Calculated properties

| compound | symmetry | theory | remark | formation energy [eV/atom] | experimental value |
|---|---|---|---|---|---|
| ScTaP2Cl2 | P2/m | PBE+D3(BJ) | - | -0.8 | - |
| Lu4S5O | #8 | DFT-PBE | - | -2.2 | - |
| Sr2H2ClBr | #99 | DFT-PBEsol | - | -1.6 | - |
| InAl2PAs2 | #44 | TPSS | doubtful: it includes the strain energy of another functional's geometry | -0.4 | - |
| Nb2S3Se | #156 | DFT-PBE | doubtful: it includes the strain energy of another functional's geometry | -1.0 | - |
| AgNiAl3 | #156 | DFT-r2SCAN | - | -0.3 | - |
| B2 ZnPd | #221 | DFT-PBEsol | - | -0.6 | - |
| Li3TaSe2Te2 | #35 | PET-OMat-S (machine-learned potential) | - | -0.9 | - |
| WNbS2Te2 | P-6m2 | PBE+D3(BJ) | - | -0.6 | - |
| Li4AgF5 | #139 | optB88-vdW | doubtful: it includes the strain energy of another functional's geometry | -2.6 | - |
| WC-type NbN | P-6m2 | revPBE | doubtful: it includes the strain energy of another functional's geometry | -1.0 | NbN (phase not stated): formation enthalpy -237.7 kJ/mol (298 K) |
| vacancy-ordered double perovskite rubidium hexachlorotitanate(IV) | #225 | DFT-PBEsol | - | -1.9 | formation enthalpy -1767 kJ/mol |